First-principles data

reaction Ni(iPr-dad)2* → Ni(iPr-dad)* + iPr-dad* on Ni(111), iPr-dad: 1,4-diisopropyl-1,4-diazabutadiene by optB88-vdW//rev-vdW-DF2 (remark: this method puts whole depositions too far uphill) → reaction energy relative to isolated adsorbed species, without coadsorbate interactions -0.66 eV
reaction Ir(Cp)* + H* → Ir* + CpH* on Ir(100) by optB88-vdW//rev-vdW-DF2 (remark: this method puts whole depositions too far uphill) → reaction energy relative to isolated adsorbed species, without coadsorbate interactions 0.53 eV
Si0.5Ge0.5(100)-2×1 capped with one Cl per dimer atom, etch step (*Si)2SiCl2 + Cl(g) → (*Si)SiCl3 + *Si• (Cl• breaking the Si-Si back bond; once the site has reacted with 1 Cl2), site Si initially bonded to Cl (2.04 Å), Cl (2.06 Å), Si (2.33 Å) and Si (2.34 Å), 1.22 nm² cell by HSE06-D3(BJ)//r2SCAN+rVV10 with a ωB97M-V cluster correction (remark: not checked against measurements; includes the strain of a crowded layer; one random arrangement of the alloy; the path was followed in a higher electronic state; without the halogen atom's spin-orbit coupling) → energy of the product relative to the separated reactants -2.23 eV
amorphous GeSe, reaction Ge-Ge + NH3 → Ge-NH2 + H-Ge of one molecule with one Ge-Ge bond, at one 2.6 Å bond picked as typical, with the attacked Ge bonded to 3 Se and 1 Ge, and the leaving Ge to 2 Se and 1 Ge at angles of 94° and 103° to the bond by rev-vdW-DF2 on r2SCAN+rVV10 geometries (remark: the same calculation in r2SCAN+rVV10 missed its lab check on reaction energies; a learned potential made the glass; the attacked bond doesn't fully break) → product-state energy with the free molecule plus empty glass as the zero of energy (negative = more stable) 1.70 eV
reaction Al(MeCp)Cl* → Al(MeCp)* + Cl* on Al-terminated D023-ZrAl3(110) by rev-vdW-DF2 (remark: this method puts whole depositions too far uphill) → reaction energy relative to isolated adsorbed species, without coadsorbate interactions -0.04 eV
reaction Co(tmeda)Cl2* + BH2* → Co(tmeda)Cl* + BH2Cl* on Co(0001), tmeda: tetramethylethylenediamine by r2SCAN+rVV10//rev-vdW-DF2 (remark: this method puts whole depositions too far uphill; a bond is so stretched that an adsorbate may be little more than its pieces; a pose with a barely broken bond is lower) → reaction energy relative to isolated adsorbed species, without coadsorbate interactions 0.41 eV
the reaction Si3H8* → SiH3SiH2* + SiH3* on Si-terminated Mo3Si(110) precovered with 3.7 PF3 per nm², 1.35 nm² cell by RPBE//rev-vdW-DF2 (remark: not checked against measurements; the layer rearranges into a higher form than its reference, and a lower one may exist) → reaction energy relative to isolated adsorbed species, without coadsorbate interactions -0.64 eV
surface reaction SiI3CH3* → CH3* + SiI3* on C54 TiSi2(131) (Si/Ti termination, a < b < c setting) by rev-vdW-DF2 (remark: not checked against measurements; an adsorbate has partly split) → reaction energy relative to isolated adsorbed species, without coadsorbate interactions -0.05 eV
the reaction Al(C2H5)(hfac)* → Al(hfac)* + C2H5* on Al/Cu-terminated θ-CuAl2(101), hfac: hexafluoroacetylacetonate by r2SCAN+rVV10//rev-vdW-DF2 (remark: this method puts whole depositions too far uphill) → reaction energy relative to isolated adsorbed species, without coadsorbate interactions 0.39 eV
*SiBrCl → *SiBr + *Cl on Mo5Si3(110) (Si-terminated) by rev-vdW-DF2 (remark: not checked against measurements) → reaction energy relative to isolated adsorbed species, without coadsorbate interactions -0.35 eV
silanol-terminated SiO2(101) in the α-cristobalite structure, α_OH = 4.9 OH/nm² (single silanols only), reaction O-H* + V(NEtMe)4 → O-V(NEtMe)3* + HNEtMe (first ligand exchange), 1.63 nm² surface cell by r2SCAN+rVV10 (remark: not checked against measurements; other bonds change too) → reaction energy ΔE, separated reactants → separated products -1.32 eV, energy change from separated reactants to products still adsorbed on the surface -1.97 eV, energy of desorption of the gaseous product 0.65 eV
reaction Al(Me-amd)I* → Al(Me-amd)* + I* on Al-terminated NiAl(100), Me-amd: N,N'-dimethylacetamidinate by optB88-vdW//rev-vdW-DF2 (remark: this method puts whole depositions too far uphill) → reaction energy relative to isolated adsorbed species, without coadsorbate interactions -0.11 eV